{"formula": "Cd3In2GaP3Se3", "sg": "Cm", "case": "-0.8% biaxial strain in the (010) plane", "xc": "PET-OMat-S (machine-learned potential)", "energy difference ΔE with respect to the unstrained lattice [meV atom⁻¹]": 1.048, "mean in-plane normal stress in the tension-positive convention [GPa]": -0.803}
{"formula": "monoclinic SrW2O6", "sg": "#12", "case": "ε_biax = -1.5% in the (001) plane, all other strains zero", "xc": "DFT (r2SCAN)", "remark": "doubtful: two programs disagree under PBEsol", "energy difference ΔE with respect to the unstrained lattice [meV atom⁻¹]": 7.157}
{"formula": "rock-salt NaBr", "sg": "Fm-3m", "case": "+2.25% shear strain between [110] and [001]", "xc": "TM", "energy difference ΔE with respect to the unstrained lattice [meV atom⁻¹]": 0.542, "stress in shear [GPa]": 0.297}
{"formula": "rhombohedral SrCaS2", "sg": "#166", "case": "ε_biax = +2% in the (10-10) plane", "xc": "DFT (r2SCAN)", "energy difference ΔE with respect to the unstrained lattice [meV atom⁻¹]": 6.666, "mean in-plane normal stress in the tension-positive convention [GPa]": 2.141}
{"formula": "hexagonal Ti2Sn", "sg": "#194", "case": "ε_biax = +3% in the (0001) plane", "xc": "PET-OMat-S (machine-learned potential)", "energy difference ΔE with respect to the unstrained lattice [meV atom⁻¹]": 27.10, "mean in-plane normal stress in the tension-positive convention [GPa]": 7.314}
{"formula": "tetragonal DyTi2Co2", "sg": "#139", "case": "-1.5% uniaxial deformation along [100]", "xc": "SevenNet-0 (machine-learned potential)", "remark": "doubtful: it relaxed to a cell whose proportions differ from the given one's by over 8%", "energy difference ΔE with respect to the unstrained lattice [meV atom⁻¹]": 1.064, "uniaxial tensile stress (negative in compression) [GPa]": -1.350}
{"formula": "tetragonal Pb4CGe3", "sg": "#115", "case": "ε_biax = +1.5% in the (001) plane", "xc": "MACE-MPA-0 (machine-learned potential)", "energy difference ΔE with respect to the unstrained lattice [meV atom⁻¹]": 1.911, "mean in-plane normal stress in the tension-positive convention [GPa]": 0.709}
{"formula": "BN", "sg": "Fmm2", "case": "+4.5% shear strain between [100] and [010]", "xc": "r2SCAN+rVV10", "energy difference ΔE with respect to the unstrained lattice [meV atom⁻¹]": 0.673, "stress in shear [GPa]": 0.540}
{"formula": "cubic Mg3HgSe4", "sg": "#215", "case": "ε_biax = +2.4% in the (111) plane", "xc": "PET-MAD-S 1.6 (machine-learned potential)", "energy difference ΔE with respect to the unstrained lattice [meV atom⁻¹]": 8.349, "mean in-plane normal stress in the tension-positive convention [GPa]": 2.006}
{"formula": "Sc3InN4", "sg": "I4/mmm", "case": "-1% uniaxial strain along [001]", "xc": "PET-OMAD-S (machine-learned potential)", "energy difference ΔE with respect to the unstrained lattice [meV atom⁻¹]": 1.164, "uniaxial tensile stress (negative in compression) [GPa]": -3.181}
{"formula": "rhombohedral Bi2Se3", "sg": "R-3m", "case": "-4.5% uniaxial strain along [0001]", "xc": "PET-OMAD-S+D3(BJ) (machine-learned potential)", "energy difference ΔE with respect to the unstrained lattice [meV atom⁻¹]": 6.014, "uniaxial tensile stress (negative in compression) [GPa]": -1.494}
{"formula": "trigonal Cd3HgS2Te2", "sg": "#156", "case": "-1% uniaxial deformation along [0001]", "xc": "AM05", "energy difference ΔE with respect to the unstrained lattice [meV atom⁻¹]": 0.583, "uniaxial tensile stress (negative in compression) [GPa]": -0.595}
{"formula": "rhombohedral LaAuO2", "sg": "#166", "case": "ε_biax = +1% in the (0001) plane", "xc": "BLYP", "energy difference ΔE with respect to the unstrained lattice [meV atom⁻¹]": 2.127, "mean in-plane normal stress in the tension-positive convention [GPa]": 1.433}
{"formula": "chalcopyrite CdSnAs2", "sg": "#122", "case": "+3% uniaxial deformation along [110]", "xc": "r2SCAN+D3(BJ)", "energy difference ΔE with respect to the unstrained lattice [meV atom⁻¹]": 5.094, "uniaxial tensile stress (negative in compression) [GPa]": 1.937}
{"formula": "trigonal MgZn5O6", "sg": "#164", "case": "+1% uniaxial deformation along [0001]", "xc": "DFT (r2SCAN)", "energy difference ΔE with respect to the unstrained lattice [meV atom⁻¹]": 0.792, "uniaxial tensile stress (negative in compression) [GPa]": 2.646}
{"formula": "cubic Ag3AsO4", "sg": "#218", "case": "ε_biax = +1% in the (001) plane", "xc": "PET-OMAD-S (machine-learned potential)", "energy difference ΔE with respect to the unstrained lattice [meV atom⁻¹]": 0.677, "mean in-plane normal stress in the tension-positive convention [GPa]": 0.770}
{"formula": "MnRe3Ga4Si4", "sg": "I4mm", "case": "+1.5% uniaxial strain along [110]", "xc": "DFT (r2SCAN)", "energy difference ΔE with respect to the unstrained lattice [meV atom⁻¹]": 2.976, "uniaxial tensile stress (negative in compression) [GPa]": 4.753}
{"formula": "monoclinic SrH2PbO2BrCl", "sg": "#8", "case": "+1% uniaxial deformation along [100]", "xc": "MS0", "energy difference ΔE with respect to the unstrained lattice [meV atom⁻¹]": 0.080, "uniaxial tensile stress (negative in compression) [GPa]": 0.308}
{"formula": "trigonal CdHgS2", "sg": "#156", "case": "ε_biax = -1.2% in the (0001) plane", "xc": "Stillinger-Weber (force field)", "energy difference ΔE with respect to the unstrained lattice [meV atom⁻¹]": 2.892, "mean in-plane normal stress in the tension-positive convention [GPa]": -1.565}
{"formula": "GaAlPSb", "sg": "Pmm2", "case": "+3% biaxial strain in the (010) plane", "xc": "MS0", "energy difference ΔE with respect to the unstrained lattice [meV atom⁻¹]": 23.15, "mean in-plane normal stress in the tension-positive convention [GPa]": 4.180}
{"formula": "PbSe2", "sg": "I4/mcm", "case": "-0.75% biaxial strain in the (001) plane", "xc": "DFT (LDA)", "energy difference ΔE with respect to the unstrained lattice [meV atom⁻¹]": 0.896, "mean in-plane normal stress in the tension-positive convention [GPa]": -0.761}
{"formula": "GaAlN2", "sg": "R3m", "case": "+3.6% biaxial strain in the (0001) plane", "xc": "DFT (PBEsol)", "energy difference ΔE with respect to the unstrained lattice [meV atom⁻¹]": 37.10, "mean in-plane normal stress in the tension-positive convention [GPa]": 14.59}
{"formula": "orthorhombic Ge2N2O", "sg": "#36", "case": "-2% uniaxial deformation along [010]", "xc": "DFT (LDA)", "energy difference ΔE with respect to the unstrained lattice [meV atom⁻¹]": 2.504, "uniaxial tensile stress (negative in compression) [GPa]": -2.712}
{"formula": "CaAgSeCl", "sg": "R-3m", "case": "+3% biaxial strain in the (0001) plane, other dimensions held", "xc": "rVV10", "energy difference ΔE with respect to the unstrained lattice [meV atom⁻¹]": 13.78, "mean in-plane normal stress in the tension-positive convention [GPa]": 2.768}
{"formula": "trigonal InAl3N4", "sg": "#156", "case": "ε_biax = +0.8% in the (0001) plane", "xc": "DFT (PBEsol)", "energy difference ΔE with respect to the unstrained lattice [meV atom⁻¹]": 1.662, "mean in-plane normal stress in the tension-positive convention [GPa]": 2.881}
{"formula": "β-Al2TiO5", "sg": "#63", "case": "+1% uniaxial deformation along [001]", "xc": "PET-OMAD-S+D3(BJ) (machine-learned potential)", "energy difference ΔE with respect to the unstrained lattice [meV atom⁻¹]": 0.769, "uniaxial tensile stress (negative in compression) [GPa]": 2.389}
{"formula": "hexagonal MgSn5", "sg": "#189", "case": "+2.25% uniaxial deformation along [0001]", "xc": "DFT (PBEsol)", "remark": "doubtful", "energy difference ΔE with respect to the unstrained lattice [meV atom⁻¹]": 2.687}
{"formula": "tetragonal Ga2AlN3", "sg": "#119", "case": "ε_biax = -1.5% in the (110) plane", "xc": "PBEsol+D3(BJ)", "energy difference ΔE with respect to the unstrained lattice [meV atom⁻¹]": 4.136, "mean in-plane normal stress in the tension-positive convention [GPa]": -4.152}
{"formula": "GeSi2", "sg": "I41/amd", "case": "+2% uniaxial strain along [100], other dimensions held", "xc": "PET-OMat-S (machine-learned potential)", "energy difference ΔE with respect to the unstrained lattice [meV atom⁻¹]": 4.014, "uniaxial tensile stress (negative in compression) [GPa]": 2.995}
{"formula": "orthorhombic Fr3CsPt2H4", "sg": "#38", "case": "ε_biax = +3% in the (100) plane", "xc": "DFT (LDA)", "energy difference ΔE with respect to the unstrained lattice [meV atom⁻¹]": 5.755, "mean in-plane normal stress in the tension-positive convention [GPa]": 1.190}
{"formula": "monoclinic YCuSnSe2S", "sg": "#9", "case": "ε_biax = -1.2% in the (100) plane", "xc": "DFT (PBEsol)", "energy difference ΔE with respect to the unstrained lattice [meV atom⁻¹]": 2.041, "mean in-plane normal stress in the tension-positive convention [GPa]": -1.248}
{"formula": "D03 Fe3Ga", "case": "under +6.75% shear between [001] and [110]", "xc": "SevenNet-l3i5 (machine-learned potential)", "energy difference ΔE with respect to the unstrained lattice [meV atom⁻¹]": 15.63, "stress in shear [GPa]": 6.580}